Calculated properties

compound; case; method; remark; α_iso (static, electronic) [Å^3]
gaseous NbCl5(C2H4); name: pentachloro(ethylene)niobium; ωB97M-V without VV10//ωB97X-D3(BJ); not checked against measurements; 21.8
gaseous Ti(SiH3)(NMe2)3; name: tris(dimethylamido)(silyl)titanium; ωB97M-V without VV10//ωB97X-D3(BJ); not checked against measurements; 27.2